Simulation summary

According to DFT-HSE06, (H3O)SbTe3O12 in R3m has a calculated band gap of 2.56 eV.
At the DFT-r2SCAN level, Sr2Ce2O5 in Cmcm shows a calculated band gap of 0.06 eV.
At the GW (G₀W₀@HSE06) level, Ge3SiO8 in Cmmm (start: HSE06) shows a calculated band gap of 5.76 eV.
At the DD-RSH-CAM with spin-orbit coupling level, LaMgSiPS6 in R3 shows a calculated band gap of 3.72 eV.
At the DFT-HSE06 level, GaTaW11Se6S18 in P63/mcm shows a calculated band gap of 1.73 eV.
At the DFT-HSE06 level, KNaTa2O6 in R3 shows a calculated band gap of 3.76 eV.
At the DFT-r2SCAN level, SrO3 in Aea2 shows a calculated band gap of 2.88 eV.
According to DFT-r2SCAN, CaMgCdP2 in P3m1 has a calculated band gap of 1.69 eV.
According to DFT-r2SCAN, PbTi2O6 in C2/m has a calculated band gap of 1.40 eV.
According to DFT-HSE06, PbCd2Te4 in I-42m has a calculated band gap of 0.00 eV.
According to DFT-HSE06, GeSiTe in Cmcm has a calculated band gap of 0.17 eV.
According to DFT-HSE06, Li3Ti7Ir7Cu3Ga3Sb4 in R3 has a calculated band gap of 1.34 eV.